| Formula | Symmetry | Functional | Remark | Energy of mixing from Ca2GeP2 and Ca2SnP2 in the Cmc21 structure [meV/atom] |
|---|---|---|---|---|
| Ca4SnGeP4 | Cm | PBEsol+D3(BJ) | doubtful: it includes the strain energy of another functional's geometry | 6.218 |